Computed values

Within r2SCAN-D4/SMD//B3LYP-D4, the aqueous cleavage of the Ge-O bond of GeH(GeH3)2-OH (a cluster model of germanium) by H2O2 (keeping its O-O bond) (microsolvated by 3 extra waters, 1 mol/L etchant, associative route) (remark: this method missed its lab check) is found to have a Gibbs energy of the reactant complex relative to the separated reactants (25 °C) of 18.0 kJ/mol, a Gibbs energy of the first transition state relative to the separated reactants (Ge-O forms and 2 H transfers, 25 °C) of 79.3 kJ/mol, a Gibbs energy of the intermediate relative to the separated reactants (adduct, 25 °C) of 78.1 kJ/mol, a Gibbs energy of the second transition state relative to the separated reactants (Ge-O breaks and 2 H transfers, 25 °C) of 77.8 kJ/mol and a Gibbs energy of the product complex relative to the separated reactants (25 °C) of 10.6 kJ/mol. Within PBE0-D3(BJ)/SMD//B3LYP-D4, the oxidation of the Ge–Si linkage in the SiGe model compound GeH2(OH)–SiH3 with AcOOH in H2O (stepwise oxidative pathway, 1 M etchant, 3 added explicit waters) (remark: this method missed its lab check) is found to have a Gibbs energy of the reactant complex relative to the separated reactants (25 °C) of 18.7 kJ/mol, a Gibbs energy of the first transition state relative to the separated reactants (Si-O forms, 25 °C) of 73.5 kJ/mol, a Gibbs energy of the intermediate relative to the separated reactants (with the bond whole, 25 °C) of 56.6 kJ/mol, a Gibbs energy of the second transition state relative to the separated reactants (Ge-O forms, Ge-Si breaks, O-O breaks and 2 H transfers, 25 °C) of 67.1 kJ/mol and a Gibbs energy of the product complex relative to the separated reactants (25 °C) of -418.3 kJ/mol. the aqueous oxidation of the Si-Si bond of Si(SiH3)(PH2)(OH)-SiH3 (a cluster model of silicon with phosphorus) by HO2⁻ (stepwise oxidative pathway, 1 M etchant, 3 added explicit waters) was studied in LC-ωPBE-D3(BJ)/SMD//B3LYP-D4 (remark: this method missed its lab check), where its Gibbs energy of the reactant complex relative to the separated reactants (25 °C) equals -16.7 kJ/mol, its Gibbs energy of the first transition state relative to the separated reactants (Si-O forms, 25 °C) equals 22.7 kJ/mol, its Gibbs energy of the intermediate relative to the separated reactants (adduct, 25 °C) equals 8.2 kJ/mol, its Gibbs energy of the second transition state relative to the separated reactants (Si-O forms, Si-Si breaks, O-O breaks and H transfer, 25 °C) equals 44.8 kJ/mol and its Gibbs energy of the product complex relative to the separated reactants (25 °C) equals -530.8 kJ/mol. Within PBE0-D3(BJ)/SMD//B3LYP-D4, the cleavage of the In–Sb bond by aqueous OH⁻ in the In(OH)2(H2O)-SbH2 cluster model of InSb (extra explicit H2O: 3, etchant: 1 mol/L, reaction type: hydrolysis) (remark: this method missed its lab check; includes the metal's uptake of water; the metal may hold too few waters) is found to have a Gibbs energy of the reactant complex relative to the separated reactants (25 °C) of -36.1 kJ/mol, a Gibbs energy of the intermediate relative to the separated reactants (with the bond broken and no new group other than water on the metal, 25 °C) of 64.8 kJ/mol, a Gibbs energy of the second transition state relative to the separated reactants (H transfer, 25 °C) of 94.9 kJ/mol and a Gibbs energy of the product complex relative to the separated reactants (25 °C) of 32.4 kJ/mol. Within ωB97M-V/C-PCM//B3LYP-D4, the cleavage of the Si–O bond by aqueous HF2⁻ in the Si(OH)2F-OSi(OH)3 cluster model of SiO2 (microsolvated by 3 extra waters, 1 mol/L etchant, associative route) (remark: this method missed its lab check) is found to have a Gibbs energy of the reactant complex relative to the separated reactants (25 °C) of -0.8 kJ/mol, a Gibbs energy of the first transition state relative to the separated reactants (Si-F forms and H transfer, 25 °C) of 22.5 kJ/mol, a Gibbs energy of the first intermediate relative to the separated reactants (adduct, 25 °C) of -1.2 kJ/mol, a Gibbs energy of the second intermediate relative to the separated reactants (adduct, 25 °C) of 18.4 kJ/mol, a Gibbs energy of the third transition state relative to the separated reactants (Si-O breaks, 25 °C) of 29.0 kJ/mol and a Gibbs energy of the product complex relative to the separated reactants (25 °C) of -16.5 kJ/mol. Within ωB97M-V/SMD//B3LYP-D4, the aqueous cleavage of the Si-Ge bond of SiH(GeH3)(OH)-GeH3 (a cluster model of SiGe) by F⁻ (3 further explicit waters, etchant at 1 mol/L, associative path) (remark: this method missed its lab check) is found to have a Gibbs energy of the reactant complex relative to the separated reactants (25 °C) of 20.9 kJ/mol, a Gibbs energy of the first transition state relative to the separated reactants (Si-F forms, 25 °C) of 36.9 kJ/mol, a Gibbs energy of the first intermediate relative to the separated reactants (adduct, 25 °C) of 24.4 kJ/mol, a Gibbs energy of the second transition state relative to the separated reactants (Si-Ge breaks, 25 °C) of 34.8 kJ/mol, a Gibbs energy of the second intermediate relative to the separated reactants (with the bond broken and a new group on the center, 25 °C) of 26.4 kJ/mol and a Gibbs energy of the third transition state relative to the separated reactants (H transfer, 25 °C) of 37.3 kJ/mol. the cleavage of the Ga–N bond by aqueous OH⁻ in the Ga(OH)2(H2O)-NH2 cluster model of GaN (extra explicit H2O: 3, etchant: 1 mol/L, reaction type: hydrolysis) was studied in r2SCAN-D4/SMD//B3LYP-D4 (remark: this method missed its lab check; includes the metal's uptake of water; the metal may hold too few waters), where its Gibbs energy of the reactant complex relative to the separated reactants (25 °C) equals -10.4 kJ/mol, its Gibbs energy of the transition state relative to the separated reactants (Ga-N breaks, 25 °C) equals -1.9 kJ/mol and its Gibbs energy of the product complex relative to the separated reactants (25 °C) equals -12.6 kJ/mol. Within r2SCAN-D4/SMD//B3LYP-D4, the H2SO4-assisted Si(OH)3-N(SiH3)2 + H2O reaction (aqueous Si–N cleavage, silicon nitride cluster model) (associative route in 1 M pre-associated etchant with 3 extra explicit solvent waters) (remark: this method missed its lab check) is found to have a Gibbs energy of the reactant complex relative to the separated reactants (25 °C) of 8.9 kJ/mol, a Gibbs energy of the first transition state relative to the separated reactants (Si-O forms, 25 °C) of 51.4 kJ/mol, a Gibbs energy of the first intermediate relative to the separated reactants (adduct, 25 °C) of 37.4 kJ/mol, a Gibbs energy of the second transition state relative to the separated reactants (H transfer, 25 °C) of 40.8 kJ/mol, a Gibbs energy of the second intermediate relative to the separated reactants (adduct, 25 °C) of 44.2 kJ/mol and a Gibbs energy of the third transition state relative to the separated reactants (Si-N breaks, 25 °C) of 45.3 kJ/mol. the Si-O bond-breaking step in the wet etch of Si(CH3)3-OSiH3 (cluster model of an organosilicate low-k dielectric) by aqueous HF2⁻ with NH4⁺ (explicit solvation by 3 extra waters, 1 molar etchant in preassociated form, direct channel, not via an adduct) was studied in LC-ωPBE-D3(BJ)/SMD//B3LYP-D4 (remark: this method missed its lab check), where its Gibbs energy of the reactant complex relative to the separated reactants (25 °C) equals 32.2 kJ/mol, its Gibbs energy of the transition state relative to the separated reactants (Si-F forms, Si-O breaks and H transfer, 25 °C) equals 77.9 kJ/mol and its Gibbs energy of the product complex relative to the separated reactants (25 °C) equals 22.5 kJ/mol. Ti–N bond scission by H2SO4(aq) in the Ti(OH)3-NHTi(OH)3 cluster model of an oxidized Ti nitride surface (explicit solvation by 3 extra waters, 1 molar etchant in preassociated form, bond from metal to entering group formed first) was studied in r2SCAN-D4/SMD//B3LYP-D4 (remark: this method missed its lab check; includes the metal's uptake of water; the metal may hold too few waters; forms with a further bridge, which can be much lower, were left out), where its Gibbs energy of the reactant complex relative to the separated reactants (25 °C) equals -62.6 kJ/mol, its Gibbs energy of the first transition state relative to the separated reactants (Ti-O forms, 25 °C) equals -54.9 kJ/mol, its Gibbs energy of the first intermediate relative to the separated reactants (with the bond whole and a new group other than water on the metal, 25 °C) equals -94.6 kJ/mol, its Gibbs energy of the second transition state relative to the separated reactants (Ti-O forms, 25 °C) equals -70.9 kJ/mol, its Gibbs energy of the second intermediate relative to the separated reactants (with the bond whole and a new group other than water on the metal, 25 °C) equals -96.8 kJ/mol and its Gibbs energy of the product complex relative to the separated reactants (25 °C) equals -143.5 kJ/mol. the wet-etch step in which aqueous F⁻ breaks the Al-O bond of the Al2O3 cluster model Al(OH)F(H2O)-OAl(OH)2(H2O) (explicit solvation by 3 further H2O, 1 mol dm⁻³ etchant, mechanism in which the metal first coordinates the new ligand) was studied in ωB97M-V/SMD//B3LYP-D4 (remark: this method missed its lab check; includes the metal's uptake of water; the metal may hold too few waters; forms with a further bridge, which can be much lower, were left out), where its Gibbs energy of the reactant complex relative to the separated reactants (25 °C) equals -5.1 kJ/mol, its Gibbs energy of the first transition state relative to the separated reactants (Al-F forms and H transfer, 25 °C) equals 4.1 kJ/mol, its Gibbs energy of the intermediate relative to the separated reactants (with the bond whole and a new group other than water on the metal, 25 °C) equals -40.9 kJ/mol, its Gibbs energy of the second transition state relative to the separated reactants (Al-O breaks, 25 °C) equals -13.1 kJ/mol and its Gibbs energy of the product complex relative to the separated reactants (25 °C) equals -26.5 kJ/mol. the aqueous cleavage of the Si-O bond of Si(OH)2F-OSi(OH)3 (a cluster model of SiO2) by water (helped by H2PO4⁻) (3 further explicit waters, etchant at 1 mol/L, associative path) was studied in LC-ωPBE-D3(BJ)/SMD//B3LYP-D4 (remark: this method missed its lab check), where its Gibbs energy of the reactant complex relative to the separated reactants (25 °C) equals -19.1 kJ/mol, its Gibbs energy of the first transition state relative to the separated reactants (Si-O forms, 25 °C) equals 24.4 kJ/mol, its Gibbs energy of the first intermediate relative to the separated reactants (adduct, 25 °C) equals 10.6 kJ/mol, its Gibbs energy of the second intermediate relative to the separated reactants (adduct, 25 °C) equals 23.1 kJ/mol, its Gibbs energy of the third transition state relative to the separated reactants (H transfer, 25 °C) equals 40.2 kJ/mol and its Gibbs energy of the third intermediate relative to the separated reactants (adduct, 25 °C) equals 36.9 kJ/mol.